At the MACE-MPA-0 (machine-learned potential) level, tetragonal Pb2GeSSe2 in I4mm, No. 107 shows a lowest zone-centre optic mode frequency (negative when imaginary) of -82.71 cm^-1. According to DFT (PBEsol), rhombohedral In3Ga2As2Bi3 in R3m, No. 160 (constrained to the In3Ga2As2Sb3 lattice) has a lowest zone-centre optic mode frequency (negative when imaginary) of 15.25 cm^-1. At the DFT (PBEsol) level, trigonal B2Al4P5As in P3m1, No. 156 (biaxially strained by +1.5% in the (0001) plane, cell otherwise fixed) shows a lowest zone-centre optic mode frequency (negative when imaginary) of 57.54 cm^-1. According to PET-OMat-S (machine-learned potential), monoclinic ordered Ca2AuSb0.5P0.5 in P2/m, No. 10 (constrained to the Ca4Au2AsP lattice) has a lowest zone-centre optic mode frequency (negative when imaginary) of -28.04 cm^-1. According to DFT (r2SCAN), tetragonal Rb3ReO4 in I-42m, No. 121 (constrained to the Cs3ReO4 lattice) has a lowest zone-centre optic mode frequency (negative when imaginary) of 42.26 cm^-1, a mean electronic dielectric constant ε∞ of 2.821 and a static refractive index n(0) averaged over directions of 1.680. According to r2SCAN+D3(BJ), monoclinic SiSe2F5 in C2/m, No. 12 (applied [100]–[010] shear of +2.25%) has a lowest zone-centre optic mode frequency (negative when imaginary) of 48.91 cm^-1. According to DFT (r2SCAN), Mg2PbHg3Se3Te3 in Cm has a lowest zone-centre optic mode frequency (negative when imaginary) of 23.70 cm^-1. At the DFT (PBEsol) level, rhombohedral ordered In0.6Al0.4As0.6Sb0.4 in R3m, No. 160 (biaxially strained by +3% in the (10-10) plane, cell otherwise fixed) shows a lowest zone-centre optic mode frequency (negative when imaginary) of 30.19 cm^-1. At the PET-MAD-S 1.6+D3(BJ) (machine-learned potential) level, rhombohedral boron monoselenide (BSe) in R-3m, No. 166 (under biaxial strain of +1.6% in the (0001) plane) shows a lowest zone-centre optic mode frequency (negative when imaginary) of 129.7 cm^-1, an average lattice thermal conductivity at 300 K of 55.62 W/m·K, a basal-plane (⊥ c) lattice thermal conductivity at T = 300 K of 81.64 W/m·K, a κL along the c axis at 300 K of 3.591 W/m·K and an average κL at 300 K (isotopically pure) of 110.4 W/m·K. According to DFT (PBEsol), rhombohedral Sc4Au3In in R-3m, No. 166 (P = 1.5 GPa) has a lowest zone-centre optic mode frequency (negative when imaginary) of 26.72 cm^-1. At the DFT (PBEsol) level, monoclinic Sc2AlN3 in C2/m, No. 12 shows a lowest zone-centre optic mode frequency (negative when imaginary) of 161.4 cm^-1, an average lattice thermal conductivity at 300 K of 10.64 W/m·K and an average κL at 300 K (isotopically pure) of 10.65 W/m·K. At the DFT (r2SCAN) level, M'-yttrium orthotantalate in P2/c, No. 13 (under biaxial strain of -1% in the (010) plane) shows a lowest zone-centre optic mode frequency (negative when imaginary) of 121.3 cm^-1, a mean electronic dielectric constant ε∞ of 4.301 and a static refractive index n(0) averaged over directions of 2.074. At the DFT (PBEsol) level, Fe5Al4Si in P4/mmm (+3% biaxial strain in the (110) plane, other dimensions held) shows a lowest zone-centre optic mode frequency (negative when imaginary) of 96.68 cm^-1. According to SevenNet-l3i5 (machine-learned potential), cubic TiNbMoPt in F-43m, No. 216 has a lowest zone-centre optic mode frequency (negative when imaginary) of 86.76 cm^-1. According to PET-OMat-S (machine-learned potential), tetragonal Cs2IrClBr5 in I4mm, No. 107 has a lowest zone-centre optic mode frequency (negative when imaginary) of 31.39 cm^-1. According to DFT (PBEsol), orthorhombic CaNi2Si in Pmmn, No. 59 has a lowest zone-centre optic mode frequency (negative when imaginary) of 99.88 cm^-1. At the rVV10 level, ZrSnPtS6 in Cm shows a lowest zone-centre optic mode frequency (negative when imaginary) of 53.61 cm^-1. According to DFT (r2SCAN), CaO2 in Immm (at 2.5 GPa) has a lowest zone-centre optic mode frequency (negative when imaginary) of 245.4 cm^-1, an average lattice thermal conductivity at 300 K of 15.26 W/m·K and an average κL at 300 K (isotopically pure) of 15.41 W/m·K. According to DFT (PBEsol), orthorhombic InGa2N2As in Imm2, No. 44 (under biaxial strain of +1.5% in the (001) plane) has a lowest zone-centre optic mode frequency (negative when imaginary) of 64.40 cm^-1. At the DFT (r2SCAN) level, tetragonal Nb8Ag in I4/mmm, No. 139 (under biaxial strain of -0.5% in the (001) plane) shows a lowest zone-centre optic mode frequency (negative when imaginary) of 107.8 cm^-1. According to HSE12, cubic MgZrIrCo in F-43m, No. 216 (under biaxial strain of +3% in the (110) plane) has a lowest zone-centre optic mode frequency (negative when imaginary) of 168.2 cm^-1. At the PET-MAD-S 1.6 (machine-learned potential) level, trigonal Ga2AlN2As in P3m1, No. 156 (P = 2 GPa) shows a lowest zone-centre optic mode frequency (negative when imaginary) of 46.91 cm^-1. At the DFT (PBEsol) level, tetragonal IrPd2Zn in I4/mmm, No. 139 shows a lowest zone-centre optic mode frequency (negative when imaginary) of 125.8 cm^-1, a phonon-limited basal-plane resistivity at 300 K of 29.93 uOhm cm, a ρph(300 K) along c of 76.66 uOhm cm, an electron-phonon coupling constant λ of 0.525 and a mean free path le of conduction electrons at 300 K of 3.788 nm. According to r2SCAN+D3(BJ), orthorhombic LaIBr2 in Cmc2_1, No. 36 (uniaxial strain ε = +1% along [100]) has a lowest zone-centre optic mode frequency (negative when imaginary) of 48.15 cm^-1. At the DFT (r2SCAN) level, HgZnSSe in P63mc shows a lowest zone-centre optic mode frequency (negative when imaginary) of 22.24 cm^-1. According to DFT (r2SCAN), orthorhombic CaLaIn4 in Imm2, No. 44 (uniaxial strain ε = -2% along [100]) has a lowest zone-centre optic mode frequency (negative when imaginary) of 33.61 cm^-1. According to hybrid DFT (HSE06), tetragonal NaBZrO4 in I-4, No. 82 has a lowest zone-centre optic mode frequency (negative when imaginary) of 125.5 cm^-1. At the DFT (PBEsol) level, NaLiTe in P4/nmm shows a lowest zone-centre optic mode frequency (negative when imaginary) of 69.30 cm^-1, an average lattice thermal conductivity at 300 K of 2.416 W/m·K, a basal-plane (⊥ c) lattice thermal conductivity at T = 300 K of 2.545 W/m·K, a κL along the c axis at 300 K of 2.159 W/m·K, an average κL at 300 K (isotopically pure) of 2.512 W/m·K and a mean electronic dielectric constant ε∞ of 5.308. At the DFT (r2SCAN) level, monoclinic Cs3NaAuI2Cl in Pm, No. 6 shows a lowest zone-centre optic mode frequency (negative when imaginary) of 23.66 cm^-1, a mean electronic dielectric constant ε∞ of 2.769 and a static refractive index n(0) averaged over directions of 1.664. At the hybrid DFT (HSE06) level, open-framework Si (Si24) in Cmcm shows a lowest zone-centre optic mode frequency (negative when imaginary) of 61.19 cm^-1. At the DFT (PBEsol) level, rhombohedral ZnSnAsSb in R3m, No. 160 shows a lowest zone-centre optic mode frequency (negative when imaginary) of 38.32 cm^-1. At the DFT (PBEsol) level, SnSiO3 in R-3 shows a lowest zone-centre optic mode frequency (negative when imaginary) of 119.2 cm^-1, a mean electronic dielectric constant ε∞ of 4.611, an average lattice thermal conductivity at 300 K of 18.11 W/m·K, a basal-plane (⊥ c) lattice thermal conductivity at T = 300 K of 24.84 W/m·K, a κL along the c axis at 300 K of 4.657 W/m·K and an average κL at 300 K (isotopically pure) of 18.69 W/m·K.